DFT results

one-shot HSE06 on r²SCAN+rVV10 orbitals and geometries predicts that a free-standing (001) slab of polar orthorhombic (Pca21) ZrO2 with 6 cation layers (polar axis ∥ c, 1×2 cell (53 Å²), per cell: 2 OH⁻ added on the (+) face, as many H⁺ on the (−) face, 2 mid-film Zr replaced by Y, 1 O vacancy) (remark: not checked against measurements; the doped film is only metastable; sensitive to the arrangement of H; the k-mesh can miss a band edge) has an ionization potential (IP) on the positive-polarization side of 7.33 eV, an ionisation energy I of the surface with negative bound charge of 7.81 eV, a P+ surface electron affinity of 2.14 eV, an electron affinity (negative polarization face) of 2.62 eV and a calculated bandgap (counting any surface states) of 5.19 eV.

HSE06 predicts that C on Si's site next to a vacancy of O in α-quartz SiO2 in P3221 (net spin 0 μB at charge -2 and 1 μB at charge -3, in a metastable form at charge -2) (remark: it has rearranged away from the named sites; an unsure charge correction; such values missed their lab check) has a Franck–Condon energy E_FC in final charge state -2, from the ground-state geometry of initial charge state -3 of 2.55 eV.

DD-PBE0 on HSE06 geometries predicts that a F atom occupying an O lattice site paired with a Lu atom occupying a Hf lattice site in monoclinic hafnium(IV) oxide (charge +1, spin 1/2, on the O site with 3 Hf at a mean 2.08 Å, about C1 symmetry, nucleus: Hf with 7 O at 2.04 to 2.26 Å, 3.51 Å from the atom with the most spin) has a Voronoi spin population of the atom of -0.003 electrons.

HSE06 on r²SCAN geometries gives a Ga atom (bonded to 4 O; to 5 O without the defect; 3.69 Å from the defect) at an O vacancy (charge +2; the missing O was bonded to 1 In and 2 Ga; nearest metals Ga at 2.5 Å, In at 2.7 Å, In at 3.4 Å, Ga at 3.6 Å and Ga at 3.7 Å) in amorphous In-Ga oxide (In:Ga = 1:5) (remark: such values missed their lab check; a learned potential made the glass; includes a lasting rearrangement of the glass) a gallium-71 quadrupolar coupling C_Q of -27.4 MHz.